DFT results

PBE gives the (010) surface of CoP2 (P21/c) (8.3 Å film) a work function of 5.20 eV.
r2SCAN+D4 predicts that AlN(11-20) surface (film thickness 9.4 Å) has a surface energy of 2.73 J/m².